Calculated properties

[Stillinger-Weber (force field)] ordered CdS₀.₂₅Se₀.₇₅ in R3m, -2% biaxial strain in the (0001) plane: lowest ω_opt(Γ) (< 0 if imaginary) = 51.75 cm-1
[r²SCAN+D3(BJ)] Rb2CdF2Br2 in I4/mmm: lowest ω_opt(Γ) (< 0 if imaginary) = 47.44 cm-1, mean electronic dielectric constant ε_∞ = 2.769, long-wavelength refractive index n_∞ averaged over polarisation directions = 1.664, birefringence (n_e − n_o) = 0.084
[PET-OMat-S (machine-learned potential)] CoB in P6₃/mmc: lowest ω_opt(Γ) (< 0 if imaginary) = 254.2 cm-1
[PET-OMat-S (machine-learned potential)] CsZnSb in F4̄3m: lowest ω_opt(Γ) (< 0 if imaginary) = 68.80 cm-1